When the perovskite compound PbTiO3 (+1% biaxial strain in the (001) film plane, Amm2 symmetry, axes of the pseudocubic cell with a ≤ b) is calculated with DFT-LDA (remark: not checked against measurements), the mean polar displacement Δ_Ti along a is 0.174 Å, the average Ti polar off-centering along b is 0.174 Å and the c component of the average Ti polar displacement is 0.000 Å.

When Ba-alloyed SrTiO3 perovskite with 4 Ba on the Sr sublattice per 8 formula units (one quasi-random cell, (001) film clamped to the lattice of SrRuO3, space group P42mc, pseudocubic axes a ≤ b) is calculated with r²SCAN+rVV10 (remark: not checked against measurements; for one orientation of the dopants; omits the quantum motion that keeps real SrTiO3 non-polar; includes local shifts around the defects), the mean polar displacement Δ_Ti along a is 0.000 Å, the average Ti polar off-centering along b is 0.000 Å and the c component of the average Ti polar displacement is 0.138 Å.